{"compound": "α-cristobalite SiO₂(101) with a single-silanol surface concentration of 4.9 × 10¹⁴ cm⁻²", "system": "reaction O-SiH(NMe2)2* + NH3 → O-Si(NH2)(NMe2)2* + H2 (co-reactant's ligand exchange; following O-H* + SiH(NMe2)3 → O-SiH(NMe2)2* + HNMe2; the grafted Si is bonded to one O of the surface), 1.63 nm² cell", "method": "transition-state theory on HSE06-D3(BJ)//r2SCAN+rVV10 with a CCSD(T) cluster correction", "remark": "r2SCAN+rVV10 missed its lab check on barriers; a higher saddle may lie on the way", "log10 of the reaction rate per free site (s⁻¹) from the gas phase at 1 Torr and 100 °C": -15.4, "log10 of the reaction rate per free site (s⁻¹) from the gas phase at 1 Torr and 200 °C": -11.9, "log10 of the reaction rate per free site (s⁻¹) from the gas phase at 1 Torr and 300 °C": -9.6, "log10 of the reaction rate per free site (s⁻¹) from the gas phase at 1 Torr and 400 °C": -7.9, "decadic logarithm of the unimolecular rate constant (s⁻¹) for reaction of the adsorbed complex at 100 °C": -13.3, "decadic logarithm of the unimolecular rate constant (s⁻¹) for reaction of the adsorbed complex at 200 °C": -8.1}
{"compound": "Ge(001)-(2×1)-H surface", "system": "reaction SiH3CH3(g) + H* → SiH2CH3* + H2(g) (exchange with a surface group; the two bonds swap partners) at a surface Ge atom, 2.56 nm² cell", "method": "transition-state theory on r2SCAN+rVV10", "remark": "not checked against measurements", "log10 of the reaction rate per free site in s⁻¹ from the gas at 1 Torr and 300 °C": -15.5, "log10 of the reaction rate per free site in s⁻¹ from the gas at 1 Torr and 400 °C": -12.7, "log10 of the reaction rate per free site in s⁻¹ from the gas at 1 Torr and 500 °C": -10.7, "log k (base 10, s⁻¹) referenced to the adsorbed state, T = 300 °C": -6.9, "log k (base 10, s⁻¹) referenced to the adsorbed state, T = 400 °C": -4.0, "log k (base 10, s⁻¹) referenced to the adsorbed state, T = 500 °C": -1.9}